Calculated properties

Ir2CuNi (I-4m2); r²SCAN; N(E) within ~0.2 eV of EF 0.889 states/eV per atom; ⟨vF⟩ 3.240 10⁵ m/s
FeNi7 (Fm-3m); GGA-PBEsol; N(E) within ~0.2 eV of EF 1.209 states/eV per atom; electron spin polarization in an energy window around EF -74.98 %; modulus of rigidity (Hill average) 110.1 GPa; E_VRH 284.6 GPa; c11 318.8 GPa; c12 184.4 GPa